According to r²SCAN ΔSCF on r²SCAN+rVV10 geometries, a surface Hf atom (bonded to 6 O, and to Cl of the adsorbate; 1.5 Å below the adsorbate-free surface's top heavy atom; one of 2 alike) beside reacted Si(nPr)Cl3 (split into C3H7Cl2Si (on Hf and O) and Cl (on Hf)) on hydroxylated monoclinic HfO2(-111), with 2.3 terminal OH and 2.3 bridging OH per nm² (coverage 0.76 per nm²) (remark: its lab check passed, but had no case like this; its calibration, in a metal, may not carry over; other products may be lower; less sure for a transition metal in a compound) has a BE(Hf 4f7/2) relative to E_vac of the surface prior to adsorption (single-line experimental calibration) of 21.41 eV. At the r²SCAN ΔSCF on r²SCAN+rVV10 geometries level, a Hf atom (in ClH2HfO2; bonded to 2 O and Cl, and to 2 O of the surface) of the adsorbed product of the step O-HfCl2(OH)* + H2O → O-HfCl(OH)2* + HCl (earlier: HfCl4 binds at O-H and loses Cl as HCl, then H2O replaces the grafted group's Cl with OH, releasing HCl) on OH-terminated α-cristobalite SiO₂(101) bearing 4.9 single Si–OH groups per square nanometer (surface coverage 0.61 nm⁻²) (remark: its lab check passed, but had no case like this; its calibration, in a metal, may not carry over; the product may have lower forms; less sure for a transition metal in a compound) shows a BE(Hf 4f7/2) relative to E_vac of the surface prior to adsorption (single-line experimental calibration) of 23.12 eV.